- N dangling bond (backed by two Si) with O in place of the N near the interface of Si3N4 on Si(001), 0.6 Å deep in a-Si3N4, measured from interface 2: HSE06 (remark: one site in one model; not checked against measurements) passivation reaction energy (negative if exothermic) exchanging atoms with O2 molecules and N2 molecules (Fermi level at mid-gap of Si) -3.90 eV